[ωB97M-V//r2SCAN+rVV10] 2,2,6,6-tetramethyl-3,5-heptanedione (enol) adsorbed on amorphous SiO2 with 2.1 OSiMe3 and 2.1 OH per nm², molecular adsorption, coverage 0.69 nm⁻² (remark: not checked against measurements; distant slab atoms move, so it may depend on the cell's size; one small patch, and a learned potential made the glass; the surface is metastable, as it has a lower form; at best metastable, as a reacted form is lower in r2SCAN+rVV10): adsorption energy E_ads (negative = exothermic) = -1.01 eV